r2SCAN+rVV10 gives the reaction O-SiMe3* + SiH2(NEt2)2 → O-SiH2(NEt2)* + SiMe3(NEt2) (inhibitor's displacement; following O-H* + SiMe3(NMe2) → O-SiMe3* + HNMe2; the grafted Si is bonded to one O of the surface) on α-cristobalite SiO2(101) surface with a single-silanol density of 4.9 nm⁻² (lateral cell area of 1.63 nm²) a qB(reacting O, TS) of -1.61 e and a qB(reacting N, TS) of -1.57 e.
rev-vdW-DF2//r2SCAN+rVV10 gives the reaction HF(g) → HF(surface, split or whole) on HF/m-HfO2(-111) at a coverage of 3.1 HF per nm², starting from the clean surface (A = 1.31 nm² per surface cell) (remark: not checked against measurements; a rebuilt layer, which a real surface needn't reach) a coverage-averaged reaction energy, 0 → this coverage of -1.84 eV and an average reaction energy from 1.5 per nm² to this coverage of -1.75 eV.
r2SCAN ΔSCF gives a metal with a share of the trapped electrons at an O vacancy holding one H (charge -1; with two electrons trapped on metals) in amorphous InGaZnO4 of low density (5.53 g/cm³) (remark: not checked against measurements; a learned potential made the glass; some sites may ionize in a larger cell; some sites aren't minima in HSE06; some sites include a lasting rearrangement of the glass; most sites are probably less stable than at charge +1) a site-to-site variation (1σ) in the In 3d core-level shift across the 26 sites where the atom in question is In of 0.29 eV and a site-to-site variation (1σ) in the Zn 2p core-level shift across the 10 sites where the atom in question is Zn of 0.42 eV.
transition-state theory on rev-vdW-DF2//r2SCAN+rVV10 gives the reaction CoCp(CO)2 → C7H4CoO2* + H* (by C-H scission; CoCp(CO)2 = dicarbonyl(cyclopentadienyl)cobalt) at a full inhibitor layer of bis(dimethylamino)dimethylsilane (bound by SiMe2(NMe2)2 → SiC6H17N2* + ½ H2; 1.9 per nm²) on clean Ru(0001) (1.57 nm² periodic slab, gas held at 10 Pa) (remark: not checked against measurements; an unconfirmed saddle; the inhibitors move aside, over an unknown barrier; with estimated vibrations) a log10[k(250 °C)/s⁻¹] for the adsorbed precursor state reacting of -0.2.